First-principles data

r2SCAN ΔSCF predicts that a hydroxyl's O at an O vacancy holding two H (charge +2) in amorphous InGaZnO4 (cooled at 270 K/ps) (remark: a learned potential made the glass; some sites include a lasting rearrangement of the glass) has a scatter (1σ) of the core-level O 1s binding-energy shift (over 8 sites) of 0.40 eV.